{"formula": "Sr4Mg2Bi3P", "sg": "No. 8", "xc": "GGA-PBEsol", "formation energy from the elements [eV/atom]": -0.85}
{"formula": "Au3In3S3Te2Se", "sg": "No. 8", "xc": "PET-OMat-S (machine-learned potential)", "formation energy from the elements [eV/atom]": -0.24}
{"formula": "Pd5Ag3", "sg": "No. 69", "xc": "MACE-MPA-0 (machine-learned potential)", "formation energy from the elements [eV/atom]": -0.02}
{"formula": "ZrTi2PdNi3P4", "sg": "No. 6", "xc": "GGA-PBEsol", "formation energy from the elements [eV/atom]": -1.01}
{"formula": "Cu3AgSn2S4Se2", "sg": "P1", "xc": "TM", "remark": "doubtful: it includes the strain energy of another functional's geometry", "formation energy from the elements [eV/atom]": -0.25}
{"formula": "Ta4W5Mo", "sg": "P4/mmm", "xc": "HSE06 hybrid DFT", "remark": "doubtful: it includes the strain energy of another functional's geometry", "formation energy from the elements [eV/atom]": -0.10}
{"formula": "Nb2VO6", "sg": "C2/m", "xc": "rSCAN", "remark": "doubtful: it includes the strain energy of another functional's geometry", "formation energy from the elements [eV/atom]": -2.80}
{"formula": "BaCoS2O8", "sg": "No. 12", "xc": "r2SCAN meta-GGA", "formation energy from the elements [eV/atom]": -1.97}
{"formula": "HfTa4Nb5", "sg": "No. 123", "xc": "GGA-PBEsol", "formation energy from the elements [eV/atom]": 0.03}
{"formula": "Mg2ZnCdSSe3", "sg": "No. 8", "xc": "MS1", "remark": "doubtful: it includes the strain energy of another functional's geometry", "formation energy from the elements [eV/atom]": -1.04}
{"formula": "ZnPbF6", "sg": "No. 148", "xc": "vdW-DF2", "remark": "doubtful: it includes the strain energy of another functional's geometry", "formation energy from the elements [eV/atom]": -2.20}
{"formula": "SrZrSb2O8", "sg": "Cmmm", "xc": "SevenNet-l3i5+D3(BJ) (machine-learned potential)", "formation energy from the elements [eV/atom]": -2.17}
{"formula": "TaNbPt3S2Se8", "sg": "No. 8", "xc": "rev-vdW-DF2", "formation energy from the elements [eV/atom]": -0.54}
{"formula": "Sr4Pd4Au4As4Bi3Sb", "sg": "No. 107", "xc": "r2SCAN meta-GGA", "formation energy from the elements [eV/atom]": -0.62}
{"formula": "Sc8BiSbTe6", "sg": "No. 42", "xc": "HSE06 hybrid DFT", "formation energy from the elements [eV/atom]": -1.27}
{"formula": "PbSbO2I", "sg": "No. 63", "xc": "r2SCAN+rVV10", "formation energy from the elements [eV/atom]": -1.35}